Calculated properties

defect complex of an oxygen vacancy and an added nitrogen atom near the a-Al2O3/a-InGa3Zn2O8 heterointerface (0.3 Å into the a-InGa3Zn2O8 from interface 1) was studied in r2SCAN (remark: one site in one model; the glass itself may hold the carrier; a nearby site is lower; a lower state of another sort isn't counted; includes a wider rearrangement of the stack; the same calculation in HSE06 missed its lab check), where its transition level above valence band of amorphous InGa3Zn2O8 (+4/+3) equals 0.50 eV and its transition level above valence band of amorphous InGa3Zn2O8 (+3/+2) equals 0.98 eV.
Within HISS, H interstitial near the amorphous HfO2/amorphous InGa3Zn2O8 interface (on the a-HfO2 side, 3.4 Å from interface 2, bonds: 1 O at charge +1, 2 Hf at charge -1) (remark: one site in one model; one charge is only metastable; the same calculation in HSE06 missed its lab check) is found to have a transition level above valence band of amorphous InGa3Zn2O8 (+1/0) of 5.93 eV and a transition level above valence band of amorphous InGa3Zn2O8 (+1/-1) of 4.25 eV.